DFT results

Sr3LaV2O8 in No. 38 was studied in hybrid DFT (HSE06), where its calculated bandgap energy equals 1.8 eV.
Sr2NiRuO6 in I4/m was studied in r²SCAN+U, where its plasma frequency ωp equals 1.61 eV, its RMS Fermi velocity equals 1.56 ×10⁵ m/s, its λ × ρ0 equals 31.2 ×10⁻¹⁶ Ω m², its minimum unscreened plasma frequency equals 1.60 eV, its maximum Drude plasma frequency equals 1.62 eV and its figure of merit ρλ along the optimal transport axis equals 30.1 ×10⁻¹⁶ Ω m².
Within r²SCAN+rVV10 shifted to the HSE06 gap, Ba3SiO in No. 62 is found to have a refractive index n (λ → ∞) of 3.69, an optical dielectric constant of 13.6, a real part of the complex refractive index at 589 nm of 3.14, a birefringence in the long-wavelength limit of 0.013, a Δn at 589 nm of 0.075 and a direct-transition absorption onset at α = 1 × 10⁴ cm⁻¹ of 0.66 eV.
MnPd4Au3 in No. 139 was studied in DFT (r2SCAN), where its 11 component of the elastic stiffness tensor in Voigt notation equals 203 GPa, its 12 component of the elastic stiffness tensor in Voigt notation equals 126 GPa, its 13 component of the elastic stiffness tensor in Voigt notation equals 153 GPa, its 33 component of the elastic stiffness tensor in Voigt notation equals 196 GPa, its 44 component of the elastic stiffness tensor in Voigt notation equals 77.4 GPa and its 66 component of the elastic stiffness tensor in Voigt notation equals 46.4 GPa.
Within DFT (r2SCAN), SnRuSbO6 in No. 102 is found to have a 11 component of the elastic stiffness tensor in Voigt notation of 273 GPa, a 12 component of the elastic stiffness tensor in Voigt notation of 198 GPa, a 13 component of the elastic stiffness tensor in Voigt notation of 157 GPa, a 33 component of the elastic stiffness tensor in Voigt notation of 471 GPa, a 44 component of the elastic stiffness tensor in Voigt notation of 90.4 GPa and a 66 component of the elastic stiffness tensor in Voigt notation of 217 GPa.
Within r²SCAN+rVV10, Tl2SnSeS in No. 11 is found to have a Tl 6s electron count per atom (filled states) of 1.8, a centre of gravity of the occupied Tl 6s states with respect to the top of the valence band of -5.38 eV, a Tl 6p electron count per atom (filled states) of 1.1, a Sn 5s electron count per atom (filled states) of 1.5, a centre of gravity of the occupied Sn 5s states with respect to the top of the valence band of -6.89 eV and a Sn 5p electron count per atom (filled states) of 2.0.
Within DFT (r2SCAN), BaZn2InSn in P4/nmm is found to have a reflectivity for light of wavelength 450 nm of 58 %, a reflectivity for light of wavelength 550 nm of 53 %, a reflectivity for light of wavelength 633 nm of 51 % and a reflectivity for light of wavelength 650 nm of 51 %.
Within r²SCAN+rVV10, SrFeP in No. 129 is found to have an EFG tensor eigenvalue Vzz for P of -0.88 ×10²¹ V/m² and a phosphorus electric field gradient (EFG) asymmetry parameter of 0.01.
Nb3Rh3Pd2 in No. 71 was studied in DFT (r2SCAN), where its maximum ρλ over the transport axes equals 21.8 ×10⁻¹⁶ Ω m².
Zr3Fe4Ge2Si2 in No. 71 was studied in DFT (r2SCAN), where its highest spin moment in any atom-centred sphere equals 2.28 μ_B and its energy change from the most favourable altermagnetic order to the most favourable competing order equals -143 meV per magnetic atom.
Within r²SCAN+rVV10, Li2HgGeSe4 in No. 121 is found to have an absolute value of eQV_zz/h at the germanium nucleus of 5.48 MHz, a highest NQR transition frequency for Ge of 0.914 MHz, an EFG tensor eigenvalue Vzz for Se of 32.0 ×10²¹ V/m² and a selenium electric field gradient (EFG) asymmetry parameter of 0.93.
Within r²SCAN+U+rVV10 shifted to the HSE06 gap, KNaFeCl4 in P21 is found to have a refractive index n for 589 nm light polarised at 3° to the c axis of 1.67, a n (E ∥ b, λ = 589 nm) of 1.68 and a refractive index at 589 nm nearly normal to the bc plane of 1.69.